Computed values

- the reaction Al(CH3)2Cl2* → Al(CH3)2Cl* + Cl* on Al-terminated γ-TiAl(110): optB88-vdW//rev-vdW-DF2 (remark: the same calculation in rev-vdW-DF2 missed its lab check; no saddle was found on the path) energy of the highest point on the proposed path relative to the adsorbed reactant 0.64 eV
- pair of neutral Zn and Tl atoms in vacuum, projectile: Tl, target: Zn at rest, energy: lab frame, scattering: classical, potential: repulsive part, state: lowest found: scalar-relativistic r2SCAN (remark: not checked against measurements) elastic stopping cross section at 413 eV 727 eV Å², elastic stopping cross section at 1238 eV 1410 eV Å², elastic stopping cross section at 4126 eV 2630 eV Å², elastic stopping cross section at 12378 eV 4390 eV Å²
- TaNF* dissociation into TaF* and N* on the N-terminated ε-TaN(10-11) surface: RPBE//rev-vdW-DF2 (remark: this method puts whole depositions too far uphill) ΔE_rxn (species adsorbed separately) 0.88 eV
- surface reaction PF2_ads → PF_ads + F_ads on NiSi(010) terminated by both Ni and Si atoms (axis convention b < a < c): rev-vdW-DF2 (remark: this method missed its lab check) intrinsic activation energy of the surface step, from the adsorbed reactant 0.16 eV
- Ruddlesden-Popper Sr3Ti2O7 with 4 Sr replaced by Ba per 2 formula units, lowest arrangement found, stress-free, space group Fmm2, the ideal Ruddlesden-Popper cell's axes a ≤ b: GGA-PBEsol (remark: the same calculation in PBEsol on the r2SCAN+rVV10 structure missed its lab check) aa component of the electronic dielectric tensor 5.57, electronic dielectric constant ε∞ along b 5.57, ε∞ (E ∥ c) 5.39
- Cu at the (20-21)[1-210] symmetric tilt grain boundary of hcp Ru, solute swapped for a Ru atom 1.2 Å from the plane of the boundary, one per 0.72 nm² of boundary area: r²SCAN (remark: this method missed its lab check) E_seg relative to a substitutional site in bulk Ru (negative if bound) -0.46 eV
- SiCl3OCH(CH3)2 adsorbed on the (131) surface of C54-phase TiSi2 with mixed Si/Ti termination (lattice parameters a < b < c): optB88-vdW//rev-vdW-DF2 (remark: the same calculation in rev-vdW-DF2 missed its lab check) binding energy to the surface (negative if bound) -1.34 eV, ΔE_form against gas-phase CH4, H2O, SiH4, HCl and H2 -2.77 eV
- a-InGaZnO4 (cooling rate 3 K/ps), O atom (bonded to 2 Ga and 1 Zn; 3.71 Å from the defect) at interstitial H (charge -1; as H on metal; nearest metals Zn at 1.6 Å, Zn at 1.8 Å, Ga at 2.8 Å, Ga at 3.0 Å and In at 3.1 Å): r²SCAN (remark: such values missed their lab check; a learned potential made the glass; usually not the lowest form at this charge) C_Q(¹⁷O) 4.70 MHz, quadrupolar asymmetry 0.44
- GaEt3 adsorbed on bare InP(110), coverage 0.68 × 10¹⁴ cm⁻², molecular state: RPBE-D3//r2SCAN+rVV10 (remark: the same calculation in r2SCAN+rVV10 missed its lab check) ΔE_ads (negative means binding) -1.18 eV
- α-cristobalite SiO2(101) surface with a single-silanol density of 4.9 nm⁻², reaction O-H* + HfCl4 → O-HfCl3* + HCl (first ligand exchange), surface cell area 1.63 nm²: RPBE//r2SCAN+rVV10 (remark: not checked against measurements) adsorption energy of the reactant before it reacts (negative values mean binding) 0.20 eV, E(separated products) − E(separated reactants) 0.16 eV
- NiCl2 bulk phase (space group R-3m), etch reaction NiCl2(s) + 2 THF(g) → NiCl2(THF)2(g): r2SCAN+rVV10 overall reaction energy per atom removed 0.59 eV
- Re (space group P63/mmc), coherent twin boundary on (10-11): RPBE on r2SCAN geometries (remark: not checked against measurements) fault energy per unit area 357 mJ/m²